{"formula": "zinc oxide", "case": "defect pair of a substitutional Al impurity at the Zn site and a Zn-site vacancy, charge 0, spin 1/2, about C1 symmetry, nucleus: Zn with 4 O at 1.97 to 1.98 Å, 4.81 Å from the atom with the most spin", "xc": "DD-PBE0 on HSE06 geometries", "⁶⁷Zn electric quadrupole coupling e²qQ/h [MHz]": 2.73, "Voronoi spin population of the atom [electrons]": 0.002}
{"formula": "InGaZnO4", "sg": "P2/m", "case": "Mg on Zn's site next to a vacancy of Zn, Ga and Zn ordered in rows, charge -1, spin 1/2, about C1 symmetry, nucleus: Zn with 4 O at 1.97 to 1.99 Å, 1.99 Å from the atom with the most spin", "xc": "PBEsol on HSE06 geometries", "remark": "this charge is never the stable one", "⁶⁷Zn electric quadrupole coupling e²qQ/h [MHz]": 8.13, "Voronoi spin population of the atom [electrons]": 0.009}
{"formula": "silicon", "case": "Zn–vacancy pair, charge -2, spin 1, about C3v symmetry, nucleus: Zn with 3 Si at 2.38 Å, part of the defect, 3.58 Å from the atom with the most spin", "xc": "HSE06", "⁶⁷Zn electric quadrupole coupling e²qQ/h [MHz]": 52.9, "asymmetry of the EFG tensor": 0.00, "Voronoi spin population of the atom [electrons]": 0.008, "s-orbital spin population in the atom's PAW sphere [electrons]": -0.003, "l = 1 component of the spin population in the atom's PAW sphere [electrons]": 0.002, "N_d↑ − N_d↓ in the atom's PAW sphere [electrons]": 0.009}